Cs2CaGeCl6 (No. 225) | DFT-PBEsol | formation energy from the elements -1.85 eV/atom
Cd2Sn2BiAs3 (No. 5) | optB88-vdW (remark: doubtful: it includes the strain energy of another functional's geometry) | formation energy from the elements -0.04 eV/atom
HfPd2Ni (I4/mmm) | DFT-r2SCAN | formation energy from the elements -0.63 eV/atom
Na2LiSe3 (No. 8) | PBEsol+D3(BJ) (remark: doubtful: it includes the strain energy of another functional's geometry) | formation energy from the elements -0.77 eV/atom
Hf2Mo2C3N (No. 47) | DFT (LDA) (remark: doubtful: it includes the strain energy of another functional's geometry) | formation energy from the elements -0.68 eV/atom
SrGaTaS5 (No. 15) | DFT-HSE06 (remark: doubtful: it includes the strain energy of another functional's geometry) | formation energy from the elements -1.23 eV/atom
BiGeSbSe4 (No. 160) | rVV10 | formation energy from the elements -0.29 eV/atom
Au4Al3 (No. 139) | r2SCAN+D4 (remark: doubtful: it includes the strain energy of another functional's geometry) | formation energy from the elements -0.36 eV/atom
Ti2Ni5Pd (No. 21) | DFT-PBEsol (remark: doubtful: it relaxed to a cell whose proportions differ from the given one's by over 8%) | formation energy from the elements -0.45 eV/atom
Hg4SSe2Te (I-42m) | PET-MAD-S 1.6+D3(BJ) (machine-learned potential) | formation energy from the elements -0.23 eV/atom
Na2ThAs2 (No. 164) | DFT-PBEsol | formation energy from the elements -0.81 eV/atom
ZnSc3Ru2 (No. 123) | WC | formation energy from the elements -0.58 eV/atom
TiTeSe4 (C2/m) | rVV10 | formation energy from the elements -0.50 eV/atom
Hf2W3 (No. 166) | DFT-HSE06 | formation energy from the elements 0.19 eV/atom
CaZnSi2 (No. 166) | DFT (LDA) | formation energy from the elements -0.19 eV/atom
SrPdIrGe2 (No. 119) | vdW-DF-cx (remark: doubtful: it includes the strain energy of another functional's geometry) | formation energy from the elements -0.64 eV/atom
In4GaP3As2 (R3m) | DFT-r2SCAN | formation energy from the elements -0.37 eV/atom
LiSrAs (P-6m2) | rSCAN | formation energy from the elements -1.10 eV/atom
Y2MoO2 (No. 139) | DFT-PBEsol (remark: not the ground state) | formation energy from the elements -1.64 eV/atom
BaPt2Ga2 (No. 139) | vdW-DF2 | formation energy from the elements -0.87 eV/atom
La3AsPSe (No. 15) | r2SCAN+SOC | formation energy from the elements -2.04 eV/atom
SrAg2SiS3Se (No. 1) | DFT-HSE06 | formation energy from the elements -0.96 eV/atom
CaAg2Se2 (No. 164) | PET-MAD-S 1.6 (machine-learned potential) | formation energy from the elements -1.00 eV/atom
Ti2Ir2Rh3Pt (No. 69) | RPA@r2SCAN | formation energy from the elements -0.73 eV/atom
InAl4P2N3 (R3m) | DFT-PBEsol | formation energy from the elements -0.60 eV/atom
HfTaCSb (P-6m2) | r2SCAN+D3(BJ)-ATM+SOC | formation energy from the elements -0.65 eV/atom
ordered Mg0.5Cd0.5S (No. 160) | DFT-PBEsol | formation energy from the elements -1.01 eV/atom
CsBrCl2 (cesium dichlorobromide) (No. 166) | DFT-r2SCAN | formation energy from the elements -1.31 eV/atom
VGeW (No. 107) | r2SCAN+rVV10 | formation energy from the elements -0.04 eV/atom
Al3B2As5 (No. 44) | MS0 | formation energy from the elements -0.28 eV/atom
Mg4PdGa (No. 97) | DFT-PBEsol | formation energy from the elements -0.36 eV/atom
Mg2PtAg (No. 225) | WC | formation energy from the elements -0.56 eV/atom